Computed values

r2SCAN+rVV10 predicts that Sc4Te4Se in I4/m has a density of 5.42 g/cm³, an energy above competing phases of 52 meV/atom, a cohesive energy of 4.79 eV/atom and a states at Fermi level of 0.57 per eV per atom.
Boltzmann equation in r2SCAN gives Ca4Ti3SnSi4O20 in P-1 a share of the lattice thermal conductivity that is tunnelling between modes at 300 K by the Boltzmann equation in r2SCAN of 36.00 %, a ratio of the lattice thermal conductivity in r2SCAN at 300 K in the best direction to that in the worst of 1.37, a lattice thermal conductivity in r2SCAN at 300 K in the worst direction of 1.94 W/(m K), a mean width of the phonons, as a share of their frequency, in r2SCAN at 300 K of 4.2 % and a mean lattice thermal conductivity at 300 K by the Boltzmann equation in r2SCAN of 2.35 W/(m K).
PBEsol, from the optical spectrum predicts that tetragonal Ca5GeSi2 in I4/mcm, #140 (wavelength: 555, thickness: 200) has a plasma energy of the free electrons of 1.18 eV.
Boltzmann equation in PET-OMat, on a structure that the potential relaxed and DFT didn't, with Co's mass set to 100 predicts that orthorhombic CoPt3O6 in Cmmm, #65 (temperature: 300, mass of: Co, mass: 100.0) (remark: without scattering by spins) has a mean lattice thermal conductivity at 300 K by the Boltzmann equation in a learned potential, with one element's mass changed of 30.64 W/(m K), a lattice thermal conductivity in its best direction at 300 K by the Boltzmann equation in a learned potential, with one element's mass changed of 41.49 W/(m K), a lattice thermal conductivity in its worst direction at 300 K by the Boltzmann equation in a learned potential, with one element's mass changed of 22.32 W/(m K), a ratio of the best direction's lattice thermal conductivity to the worst's at 300 K by the Boltzmann equation in a learned potential, with one element's mass changed of 1.86, a mean lattice thermal conductivity with one isotope of each element at 300 K by the Boltzmann equation in a learned potential, with one element's mass changed of 30.88 W/(m K) and a lattice thermal conductivity along a at 300 K by the Boltzmann equation in a learned potential, with one element's mass changed of 28.09 W/(m K).